Simulation summary

* amorphous InGaZnO4 of low density (5.24 g/cm³), In atom (bonded to 5 O at 2.03 to 2.29 Å), defect-free, quenched sample 1: r2SCAN (remark: such values missed their lab check, which had only other elements; a learned potential made the glass) nuclear quadrupole interaction constant C_Q(¹¹⁵In) -219 MHz, η_Q 0.09